Simulation summary

When a Ti atom (bonded to 6 N at 1.96 to 2.34 Å; bonded to the added N; 0.3 Å into the electrode from the electrode's outer plane) at N on O's site (1.5 Å into the monoclinic HfO2(010) from the electrode's outer plane) in a stack of monoclinic HfO2(010) between TiN(001) electrodes with 7.5 more O per nm² is calculated with LAK ΔSCF on r²SCAN geometries (remark: atoms' shifts narrowly missed their lab check; one small model of the interface; includes a wider rearrangement of the stack), the Ti 2p binding energy shift with respect to the same atom without the defect is -0.65 eV.

When titanium-site mercury in antiferrodistortive STO (charge -2, atom: Ti with 6 O at 1.80 to 2.03 Å, 3.9 Å from the defect) is calculated with PBEsol ΔSCF on r²SCAN geometries (remark: such values missed their lab check, which had only other elements), the Ti 2p BE shift vs. pristine crystal is -0.30 eV.